Calculated properties

Task: estimate the r²SCAN+rVV10 with HSE06 band edges result for the Sn-terminated orthorhombic perovskite-structured CaSnO₃ (010)–Ir (111) interface.
Answer: Ec − EF at the interface 1.85 eV

Q: What does r²SCAN with hybrid band edges give for amorphous La0.5Y0.5O0.91N0.39 on GaN (remark: a learned potential made the glass; this method failed a lab check: barrier for electrons)?
A: The band offset CBM(La₀.₅Y₀.₅O₀.₉₁N₀.₃₉) − CBM(GaN) is 0.518 eV.

Task: estimate the r²SCAN with HSE06 band edges result for a Cu contact to AlN (10-10) (remark: this method failed its lab check).
Answer: Ec − EF at the interface 3.09 eV and EF − Ev at the interface 2.51 eV

Q: What does r2SCAN give for Pt(311) contact on GaN(10-10) with Ga replaced by Zn at the interface (2.02×10¹⁴ per cm²) (remark: an idealized interface; this method failed its lab check on Si and Ge)?
A: The n-type SBH is 1.66 eV and the SBH for holes is 0.70 eV.

Task: estimate the r²SCAN with hybrid band edges result for a-BeZrO₃ on a GaN substrate (remark: a learned potential made the glass; this method failed a lab check: barrier for electrons).
Answer: band offset CBM(BeZrO₃) − CBM(GaN) 1.714 eV

Task: estimate the r²SCAN+rVV10 with HSE06 band edges result for Cmcm VB (001) on an Imma NiFe₂O₄ (100) [spinel (110)] substrate (remark: this method failed a lab check: a barrier's change between two metals on one substrate).
Answer: Ec − EF at the interface 1.35 eV and EF − Ev at the interface 1.16 eV

Task: estimate the r²SCAN with HSE06 band edges result for a Ta₂B contact to 6H-SiC (0001) (remark: this method failed its lab check).
Answer: Ec − EF at the interface 0.61 eV and EF − Ev at the interface 2.30 eV

Task: estimate the r²SCAN+rVV10 with HSE06 band edges result for I4/mmm Hf₃Te₂ (001) on a Pbcm TlF (100) substrate (remark: this method failed a lab check: a barrier's change between two metals on one substrate).
Answer: Ec − EF at the interface 1.55 eV and EF − Ev at the interface 1.94 eV

Q: What does r²SCAN+rVV10 with HSE06 band edges give for P6₃/mmc Ti (10-10) on a Cmcm BaPdS₂ (010) substrate (remark: this method failed a lab check: a barrier's change between two metals on one substrate)?
A: The Ec − EF at the interface is -0.13 eV and the EF − Ev at the interface is 1.33 eV.

Task: estimate the r²SCAN+rVV10 with HSE06 band edges result for the β-YF3-structured YF₃ (001)–Mo (110) interface.
Answer: Ec − EF at the interface 3.69 eV

Q: What does r²SCAN with HSE06 band edges give for an Ir₂Si contact to c-BN (001) (remark: this method failed its lab check)?
A: The Ec − EF at the interface is 3.29 eV and the EF − Ev at the interface is 2.49 eV.

Q: What does r²SCAN+rVV10 with HSE06 band edges give for Fm-3m TiC (100) on a R3m InGaZnO₄ (11-20) substrate (remark: this method failed a lab check: a barrier's change between two metals on one substrate)?
A: The Ec − EF at the interface is 0.57 eV and the EF − Ev at the interface is 2.42 eV.

Task: estimate the r²SCAN+rVV10 with HSE06 band edges result for R-3m PtCoO2(11-20) on Pnma SnSe(100) (remark: this method failed a lab check: a barrier's change between two metals on one substrate).
Answer: Ec − EF at the interface 0.36 eV and EF − Ev at the interface 0.62 eV

Q: What does r²SCAN with HSE06 band edges give for a HfPd₃ contact to 4H-SiC (0001) (remark: this method failed its lab check)?
A: The Ec − EF at the interface is 1.52 eV and the EF − Ev at the interface is 1.62 eV.

Task: estimate the r²SCAN+rVV10 with HSE06 band edges result for P63/mmc AuSn(10-11) on F-43m ZnTe(100) (remark: this method failed a lab check: a barrier's change between two metals on one substrate).
Answer: Ec − EF at the interface 1.47 eV and EF − Ev at the interface 0.57 eV

Task: estimate the r²SCAN with HSE06 band edges result for a HfGe contact to AlGaN₂ (0001) (remark: this method failed its lab check).
Answer: Ec − EF at the interface 1.81 eV and EF − Ev at the interface 2.38 eV

Q: What does r²SCAN with HSE06 band edges give for an YCo₅ contact to AlN (0001) (remark: this method failed its lab check)?
A: The Ec − EF at the interface is 2.67 eV and the EF − Ev at the interface is 2.93 eV.

Q: What does r²SCAN+rVV10 with HSE06 band edges give for Cmcm ScGe (111) on a P-3m1 ZrSe₂ (0001) substrate (remark: this method failed a lab check: a barrier's change between two metals on one substrate)?
A: The Ec − EF at the interface is 0.16 eV and the EF − Ev at the interface is 0.69 eV.

Q: What does r²SCAN with HSE06 band edges give for TiAl3 on H-terminated diamond(110) (remark: this method failed its lab check)?
A: The Ec − EF at the interface is 4.85 eV and the EF − Ev at the interface is 0.44 eV.

Task: estimate the r²SCAN with HSE06 band edges result for YH2 on 4H-SiC(000-1) (remark: this method failed its lab check).
Answer: Ec − EF at the interface 1.83 eV and EF − Ev at the interface 1.31 eV

Q: What does r²SCAN+rVV10 with HSE06 band edges give for the orthorhombic perovskite-structured LaScO₃ (001)–Os (0001) interface?
A: The Ec − EF at the interface is 2.37 eV.

Q: What does r²SCAN with HSE06 band edges give for an YSn₃ contact to AlGaN₂ (0001) (remark: this method failed its lab check)?
A: The Ec − EF at the interface is 2.16 eV and the EF − Ev at the interface is 2.02 eV.

Task: estimate the r²SCAN+rVV10 with HSE06 band edges result for monolayer h-BN on a Ti₂CCl₂ electrode.
Answer: Ec − EF at the interface 3.598 eV and EF − Ev at the interface 2.023 eV

Q: What does r²SCAN+rVV10 with HSE06 band edges give for Imm2 Cu₂GeTe₃ (101) on a R3m InSe (0001) substrate (remark: this method failed a lab check: a barrier's change between two metals on one substrate)?
A: The Ec − EF at the interface is -0.29 eV and the EF − Ev at the interface is 1.41 eV.